Simulation summary

| crystal | symmetry | case | theory | remark | result | observed |
|---|---|---|---|---|---|---|
| TlK4CuO2S | P4/mmm | - | HISS+SOC | - | calculated band-gap energy 2.48 eV | - |
| InGaAlN3 | P3m1, no. 156 | biaxial ε∥ = -1%, (11-20) plane | HSE06 | - | calculated band-gap energy 2.00 eV | - |
| RbKSe5 | Cm, no. 8 | - | LC-ωPBE | - | calculated band-gap energy 5.60 eV | - |
| HgZnSe2 | Pmc21 | - | Stillinger-Weber (force field) | without LO-TO splitting | highest-frequency Γ mode without LO–TO splitting 313 cm-1 | - |
| LaPd2Ga | R-3m, no. 166 | at the lattice parameters of LaNi2Ga | r2SCAN | without LO-TO splitting | highest-frequency Γ mode without LO–TO splitting 251 cm-1 | - |
| V2TiMoSi4 | Pmm2 | - | MACE-MPA-0 (machine-learned potential) | - | lowest q = 0 optical phonon frequency ν_opt (minus sign if imaginary) -128.6 cm-1 | - |
| Mg2Zn3Se3Te2 | Cm, no. 8 | - | MACE-MPA-0+D3(BJ) (machine-learned potential) | - | E_f -0.75 eV per atom | - |
| Hf3ZrBi2P2 | P3m1, no. 156 | - | r2SCAN | - | average volume per atom 21.4 Å³/atom | - |
| Hf2V3Co | R-3m, no. 166 | - | MS0 | - | calculated band-gap energy 0.00 eV | - |
| Li2Sc2STe3 | C2, no. 5 | - | HSE06 | - | calculated direct band gap 2.815 eV | - |
| beta-BiAsO4 | - | - | LDA | without LO-TO splitting | highest-frequency Γ mode without LO–TO splitting 796 cm-1 | - |
| Cd4MgSe5 | R-3m, no. 166 | - | SevenNet-l3i5 (machine-learned potential) | - | lowest q = 0 optical phonon frequency ν_opt (minus sign if imaginary) 35.51 cm-1 | - |
| Mg3NiO4 | Pm-3m, no. 221 | -3% uniaxial deformation along [110] | HSE06 | - | highest Γ-point phonon frequency of the simulation cell 605.5 cm-1; maximum local spin moment 1.678 Bohr magnetons; energy difference ΔE with respect to the unstrained lattice 8.725 meV atom⁻¹; σ (uniaxial, tension positive) -10.35 GPa | - |
| MnCu4In | F-43m, no. 216 | - | PBEsol | - | lowest q = 0 optical phonon frequency ν_opt (minus sign if imaginary) 79.19 cm-1 | - |
| rock salt SrSe | - | biaxial ε∥ = -2.4%, (001) plane | DSH | - | calculated band-gap energy 3.58 eV | unstrained SrSe (NaCl type, Fm-3m): band gap = 3.81 eV (single crystal, 2 K, indirect, X conduction band to Gamma valence band) |
| Co5PtCu6 | P-62m, no. 189 | - | PBEsol | - | ΔE_mix vs. P63/mmc CoCu and P63/mmc PtCu 8.011 meV atom⁻¹; ν (Hill average) 0.337; longitudinal wave speed cL in a polycrystal 5.259 km/s; aggregate shear-wave velocity VS 2.610 km/s; elastic-constant Debye temperature TD 388.2 K | - |